According to r²SCAN, the 121Sb Mössbauer spectrum of Ni14GeSb in P4/mmm has a Sb isomer shift δ (vs. InSb) of 3.24 mm/s, an antimony nuclear quadrupole coupling e²Qq of -1.75 mm/s, a Vzz(Sb) of 3.99 ×10²¹ V/m² and an EFG asymmetry parameter η at the Sb site of 0.00.
At the r²SCAN level, Ca₂Cu₂Ga in C2/c shows a ρλ along the worst axis of 24.8 ×10⁻¹⁶ Ω m².
According to r²SCAN, Rb₂LaOsO₆ in Fm3̄m has an average osmium spin moment with its induced spin polarisation included of 0.91 μ_B.
According to r2SCAN shifted to the HSE06 gap, Ca₂GdBiO₆ in R3 has a no(589 nm) of 2.08 and a RI at 589 nm (along c) of 2.04.
At the r²SCAN level, Y₆RhGa₂ in P6̄2m shows an average Bader volume of Y of 19.2 Å^3, an average Bader volume of Rh of 41.3 Å^3 and an average Bader volume of Ga of 37.4 Å^3.
At the r²SCAN level, YCoAl₃ in Pnma shows a formation enthalpy of -0.5 eV per atom.
According to r²SCAN, NiRh₂Sn₆ in P2₁/c has an average Bader volume of Ni of 14.2 Å^3, an average Bader volume of Rh of 20.1 Å^3 and an average Bader volume of Sn of 21.5 Å^3.
At the r²SCAN level, LiYbCu₂P₂ in P3̄m1 shows a modulus of the Yb atomic spin moment with SO coupling of 0.23 μ_B.
According to r²SCAN, SrMgAg in P6̄2m has an unscreened plasma energy of the conduction electrons of 3.99 eV, a lowest unscreened intraband plasma energy over electric-field directions of 3.71 eV, a lowest volume plasmon energy Ep of 8.11 eV, a negative of the ratio of the real to the imaginary part of the permittivity at 633 nm of 1.5, an αs (opaque sample) of 25 % and a T_lum (film thickness 10 nm) of 44 %.
At the r2SCAN+rVV10 level, Rb3KNa2Bi2 in P3m1 shows an average volume per atom of 42 Å^3/atom.
At the r2SCAN+rVV10 level, AuInTe₂ in I4̄2m shows a shear modulus of 8.9 GPa, a tensile modulus of 23.7 GPa, a Poisson's ratio σ of 0.33, a volumetric mass density of 7.06 g/cm3, a modulus of hydrostatic compression of 22.4 GPa and a Ranganathan–Ostoja-Starzewski anisotropy index of 7.4.
At the r2SCAN+rVV10 level, BaThBr₆ in Pmma shows a C44 of 7.7 GPa, a C55 of 5.5 GPa and a C66 of 25.0 GPa.